Computed values

With r2SCAN+rVV10, we obtain for ordered CaTe0.5S0.5 (R-3m) a computed spin-orbit-corrected direct band-gap energy of 2.53 eV.
Calculations on Ba2CaTe3 (P-3m1) with r2SCAN+rVV10 yield a size of the Ca NMR quadrupolar coupling C_Q of 0.496 MHz and a highest pure quadrupole resonance frequency of calcium of 0.106 MHz.
Calculations on MgFe4Sn6 (I-42m) with r2SCAN yield a 3d orbital population per Fe atom (occupied states) of 6.9, a centre of gravity of the occupied Fe 3d states with respect to the Fermi energy of -2.60 eV, a 5s orbital population per Sn atom (occupied states) of 1.6, a centre of gravity of the occupied Sn 5s states with respect to the Fermi energy of -7.66 eV, a 5p orbital population per Sn atom (occupied states) of 2.8 and a centre of gravity of the occupied Sn 5p states with respect to the Fermi energy of -3.59 eV.
With r2SCAN, we obtain for TaNiRuZn (I-4m2) an interband ε_2 at 3 eV of 18 and an interband ε_2 at 5 eV of 11.
Calculations on Zr6As2O (C2/m) with r2SCAN yield an average Bader volume per Zr atom of 18.0 Å3, an average Bader volume per As atom of 23.9 Å3 and an average Bader volume per O atom of 10.8 Å3.
Calculations on C22H20B2F8N4 (P-1) with r2SCAN+rVV10 yield a ⟨q_Bader⟩(C) of 0.19 e, a ⟨q_Bader⟩(H) of 0.15 e, a ⟨q_Bader⟩(B) of 2.51 e, a ⟨q_Bader⟩(N) of -1.33 e and a ⟨q_Bader⟩(F) of -0.87 e.
Calculations on CoNi7Pt4 (P-1) with r2SCAN yield a magnetization M of 0.8 Bohr magnetons per atom.
With r2SCAN+rVV10, we obtain for Cs2PdBr4Cl2 (I4/mmm) a first-neighbor distance r(Pd–Cl) of 2.34 Å, a first-neighbor distance r(Pd–Br) of 2.49 Å and a first-neighbor distance r(Cs–Cl) of 3.66 Å.
With r2SCAN, we obtain for LaCuF6 (R-3) a B_0 of 22 GPa.
Calculations on NiAs-type NbS with r2SCAN yield a ρλ along the worst axis of 8.52 ×10⁻¹⁶ Ω m².
With r2SCAN, we obtain for Zr2Ru5AlSi2 (P4/mbm) a volume per atom of 15 Å³ per atom.
With r2SCAN, we obtain for SrLaAg2 (P4/mmm) (remark: metallic, and in good metals electrons carry most of the heat) a B/G of 2.33, a longitudinal wave speed c_L of 3.11 km s⁻¹, a transverse speed of sound of 1.62 km s⁻¹, an average speed of sound of 1.82 km s⁻¹, a Debye characteristic temperature of 176 K and a minimum lattice thermal conductivity of 0.38 W/mK.
Calculations on Ba3BiFe2O9 (P-3m1) with r2SCAN+U yield a plasma frequency ω_p of 1.50 eV, an rms band velocity at the Fermi level of 3.99 ×10⁵ m/s, a ρ_0λ product of 88.2 ×10⁻¹⁶ Ω m², a lowest free-carrier plasma energy of 0.19 eV, a largest principal value of ω_p of 1.83 eV and a resistivity–mean free path product along the best axis of 59.1 ×10⁻¹⁶ Ω m².
With r2SCAN, we obtain for BaMgAgAl2 (Imm2) an electric field gradient (EFG) V_zz at barium nuclei of 4.59 ×10²¹ V/m², an electric field gradient asymmetry η at the barium nucleus of 0.85, a size of the Ba NMR quadrupolar coupling C_Q of 26.2 MHz, a highest pure quadrupole resonance frequency of barium of 14.6 MHz, an electric field gradient (EFG) V_zz at magnesium nuclei of -0.54 ×10²¹ V/m² and an electric field gradient asymmetry η at the magnesium nucleus of 0.14.
Calculations on LaW2Ge2C (P4/mmm) with r2SCAN yield a mean imaginary dielectric constant ε₂ due to interband transitions at wavelengths of 800 to 2500 nm of 23.
With HSE06, we obtain for MnTa2S6 (P-1) a computed band gap of 0.8 eV.
With r2SCAN+rVV10, we obtain for CaAgBi (P63mc) a 4d orbital population per Ag atom (occupied states) of 9.9, a normalized first moment of the occupied Ag 4d projected density of states about the VBM of -5.60 eV, a 6s orbital population per Bi atom (occupied states) of 1.8, a normalized first moment of the occupied Bi 6s projected density of states about the VBM of -11.69 eV, a 6p orbital population per Bi atom (occupied states) of 4.5 and a normalized first moment of the occupied Bi 6p projected density of states about the VBM of -2.98 eV.
Calculations on C30H28N2NiS4 (P-1) with r2SCAN+rVV10 yield a dE_g/dP of -2.1 meV/GPa, a computed ∂E_g/∂(ln V) of 0.02 eV, a computed volume deformation potential of the minimum direct band gap of 0.01 eV and a bulk modulus −V(∂P/∂V) of 11.4 GPa.
With r2SCAN, we obtain for ordered Hf0.5Zr1.5Ir (Pmc2_1) a computed band gap of 0.0 eV.
With r2SCAN, we obtain for Ba6IrAg2 (P2_1/c) a computed band gap of 0.0 eV.
Calculations on C15H16INO (P-1) with r2SCAN+rVV10 yield a ⟨q_Bader⟩(C) of 0.13 e, a ⟨q_Bader⟩(H) of 0.08 e, a ⟨q_Bader⟩(O) of -1.16 e, a ⟨q_Bader⟩(N) of -1.32 e and a ⟨q_Bader⟩(I) of -0.72 e.
Calculations on Co3Al4 (R-3m) with r2SCAN yield a 3d-projected local density of states at the Fermi level per eV per cobalt atom of 0.47 and a 3p-projected local density of states at the Fermi level per eV per aluminum atom of 0.14.
Calculations on B33 ZrPd with r2SCAN yield a ρλ along the worst axis of 21.7 ×10⁻¹⁶ Ω m².
With r2SCAN+rVV10, we obtain for La2BiAs (P63/mmc) an interband ε_2 at 0.5 eV of 9.2, an interband ε_2 at 0.75 eV of 9.2, an interband ε_2 at 1 eV of 8.0, an interband ε_2 at 1.25 eV of 8.4, an interband ε_2 at 1.5 eV of 9.4 and an interband ε_2 at 2 eV of 8.7.